First-principles data

HSE06 gives a Ti_Bi center in rhombohedral Bi2Se3 (R-3m) a distance between Ti and its nearest neighbor Se in the +1 charge state of 2.54 Å, a magnitude of the Ti displacement from its lattice site for defect charge +1 of 0.22 Å, a distance between Ti and its nearest neighbor Se in the 0 charge state of 2.62 Å and a magnitude of the Ti displacement from its lattice site for defect charge 0 of 0.23 Å.
HSE06 predicts that a Ti_Sb center in orthorhombic Sb2Se3 (on the 4c site with 5 Se neighbours at a mean 2.84 Å) (remark: this charge state isn't settled) has a distance between Ti and its nearest neighbor Se in the +1 charge state of 2.30 Å, a magnitude of the Ti displacement from its lattice site for defect charge +1 of 0.61 Å, a distance between Ti and its nearest neighbor Se in the 0 charge state of 2.38 Å, a magnitude of the Ti displacement from its lattice site for defect charge 0 of 0.55 Å, a distance between Ti and its nearest neighbor Se in the -2 charge state of 2.53 Å and a magnitude of the Ti displacement from its lattice site for defect charge -2 of 0.22 Å.
HSE06 gives Ti on Zn's site in MgZn7Se8 (F-43m) (an ordered alloy, on the 4b site with 4 Se neighbours at a mean 2.47 Å) a distance between Ti and its nearest neighbor Se in the +2 charge state of 2.41 Å, a magnitude of the Ti displacement from its lattice site for defect charge +2 of 0.03 Å, a distance between Ti and its nearest neighbor Se in the +1 charge state of 2.50 Å, a magnitude of the Ti displacement from its lattice site for defect charge +1 of 0.03 Å, a distance between Ti and its nearest neighbor Se in the 0 charge state of 2.57 Å and a magnitude of the Ti displacement from its lattice site for defect charge 0 of 0.01 Å.